Simulation summary

| formula | symmetry | functional | remark | alloy formation enthalpy from the I4/mcm parent compounds SrTiO3 and BaTiO3 [meV atom⁻¹] |
|---|---|---|---|---|
| Ti2SrBaO6 | Fm-3m | DFT-LDA | doubtful: it includes the strain energy of another functional's geometry | 8.387 |